Computed values

## Ge₅Si₂C₅ (Pm, #6), V(Si)⁰ (3-fold site), 24 atoms per supercell, pure elements as reference
PET-MAD-S 1.6 (machine-learned potential) results
defect formation energy: 1.0 eV

## YSc2AlN4 (R3m), neutral O interstitial, 32-atom cell, from the pure elements
MACE-MPA-0 (machine-learned potential) results
defect formation energy: 0.7 eV

## beta-MnO2 (P42/mnm), neutral Mn vacancy, 24-atom cell, O-rich
GGA-PBEsol results
defect formation energy: 2.0 eV

## In₄AsSb₃ (R3m, #160), V(Sb)⁰ (site 3 of 3), 32 atoms per supercell, pure elements as reference
GGA-PBEsol results
defect formation energy: 2.1 eV

## Ga₂In₃AlTe₄S₄ (Pm, #6), V(Te)⁰ (next to 2 Al, 1 Ga and 1 In), 28 atoms per supercell, pure elements as reference
r²SCAN+D3(BJ)-ATM results
remark: doubtful: it includes the strain energy of another functional's geometry
defect formation energy: 0.8 eV

## Ti₃NbSi₄ (Pmmm, #47), V(Ti)⁰ (next to 8 Si and 4 Ti), 32 atoms per supercell, pure elements as reference
GGA-PBEsol results
defect formation energy: 1.9 eV

## CuAl6 (C2/m), neutral Al vacancy (next to 10 Al and 2 Cu), 28-atom cell, Cu-rich
SevenNet-l3i5 (machine-learned potential) results
defect formation energy: 0.3 eV

## HfTaAlC (P-3m1), neutral C vacancy (next to 6 Ta), 32-atom cell, from the pure elements
PET-OMAD-S (machine-learned potential) results
defect formation energy: 2.7 eV

## CsMnCl3 (R3m), neutral Cs vacancy (site 3 of 3), 30-atom cell, from the pure elements
GGA-PBEsol results
defect formation energy: 3.9 eV

## Sr2SnS4 (Ama2), neutral Sr vacancy (7-fold site), 28-atom cell, from the pure elements
GGA-PBEsol results
defect formation energy: 6.1 eV

## YLaGeO₅ (Pc, #7), V(Ge)⁰ (site 1 of 2), 32 atoms per supercell, pure elements as reference
GGA-PBE results
defect formation energy: 8.8 eV

## NbTaY₂O₈ (C2, #5), V(Y)⁰ (site 2 of 2), 24 atoms per supercell, pure elements as reference
WC results
remark: doubtful: it includes the strain energy of another functional's geometry
defect formation energy: 15.2 eV

## TiHfSi₂O₈ (I4̄m2, #119), Ti(Si)⁰ (site 1 of 2), 36 atoms per supercell, pure elements as reference
RPBE results
remark: doubtful: it includes the strain energy of another functional's geometry
defect formation energy: 0.2 eV

## W₃TaSi₈ (P4/mmm, #123), Cᵢ⁰, 24 atoms per supercell, pure elements as reference
GGA-PBEsol results
defect formation energy: 3.8 eV

## Hf2TaNbN4 (P3m1), neutral Nb vacancy, 32-atom cell, from the pure elements
PET-OMat-S (machine-learned potential) results
defect formation energy: 1.8 eV

## BiSbTe₃, Bi(Te)⁰ (next to 3 Bi and 3 Sb) in a sheet, 20 atoms per supercell, pure elements as reference
GGA-PBE results
defect formation energy: 1.4 eV

## NbSe₂ (P6₃/mmc, #194), V(Nb)⁰, supercell size: 24 atoms, chemical potential limit: Nb-rich
PET-MAD-S 1.6 (machine-learned potential) results
remark: doubtful: it includes the strain energy of another functional's geometry
defect formation energy: 4.8 eV

## alpha-quartz SiO₂ (P3₂21, #154), Oᵢ⁰, supercell size: 27 atoms, chemical potential limit: O-rich
MACE-MPA-0 (machine-learned potential) results
defect formation energy: 2.0 eV

## GaAlN₂ (R3̄m, #166), Al(Ga)⁰, 28 atoms per supercell, pure elements as reference
MACE-MPA-0 (machine-learned potential) results
defect formation energy: -2.5 eV

## ZB InAs, V(As)⁰, supercell size: 32 atoms, chemical potential limit: In-rich
GGA-PBE results
defect formation energy: 2.0 eV

## W₄Se₇Te (P3m1, #156), V(W)⁰ (site 2 of 4), 36 atoms per supercell, pure elements as reference
LDA results
remark: doubtful: it includes the strain energy of another functional's geometry
defect formation energy: 5.1 eV

## NaHS (P2₁/m, #11), V(Na)⁰, 36 atoms per supercell, pure elements as reference
WC results
remark: doubtful: it includes the strain energy of another functional's geometry
defect formation energy: 3.3 eV

## WMoTe4 (P-6m2), neutral Mo vacancy, 24-atom cell, from the pure elements
rVV10 results
defect formation energy: 2.7 eV

## Ga₃InP₄ (R3m, #160), V(P)⁰ (site 1 of 4), 32 atoms per supercell, pure elements as reference
PET-OMat-S (machine-learned potential) results
defect formation energy: 3.1 eV